We ran r2SCAN on NbZnF6 in #149 (+2.4% biaxial strain in the (0001) plane) and found that its wavenumber of the lowest-lying optical phonon at the Brillouin zone centre (negative if imaginary) is 93.75 cm-1.